When CoAsS (space group Pmn21) is calculated with r²SCAN, the density of states within about 0.4 eV of the Fermi energy is 0.086 states/eV per atom.

When a neutral arsenic-on-tellurium antisite (AsTe) (site 2 of 2) in AsTe<sub>2</sub>Tl (space group R3m, rhombohedral) (28-atom cell, μ<sub>i</sub> = μ<sub>i</sub>(pure element)) is calculated with TM (remark: doubtful: it includes the strain energy of another functional's geometry), the defect formation energy is 0.81 eV.

Experimentally, undoped MgSiO3 (enstatite, Pbca) has a band gap of 8.8 eV (300 K, normal-incidence specular reflectance). When a bismuth-for-silicon substitution (BiSi) in magnesium metasilicate post-perovskite (space group Cmcm, orthorhombic) (8.33% Bi doping) is calculated with GW (G0W0@r²SCAN), the theoretical largest eigenvalue gap in the neighborhood of the Fermi level is 2.471 eV and the theoretical energy gap between occupied and unoccupied states is 2.033 eV.

We ran EAM (force field) on NiAu5Cu6 (space group Cmmm) and found that its V/N is 14.0 Å³ per atom.

When a (11-20) slab of C<sub>3</sub>Si<sub>2</sub>Ti (space group P3m1, trigonal) (film thickness 6.3 Å) is calculated with PBEsol, the E<sub>surf</sub> is 2.36 J m⁻².

We ran LDA on Fe2Pd5Pt (space group I4/mmm) and found that its B<sub>0</sub> is 231 GPa.

When a nitrogen-for-selenium substitution (NSe) (site 1 of 2) in NbSe<sub>2</sub> (niobium diselenide) (space group P6<sub>3</sub>/mmc, hexagonal) (3.12% N doping) is calculated with HSE06+D3(BJ) (remark: doubtful: the cells may differ in a second way, such as a distortion that only some of them made, so their differences needn't come from the stated change), the density of states within about 0.4 eV of the Fermi energy is 0.403 states/eV per atom.

We ran WC on Sc4Li2Al3Ga (space group Amm2) and found that its density of states within about 0.4 eV of the Fermi energy is 0.773 states/eV per atom.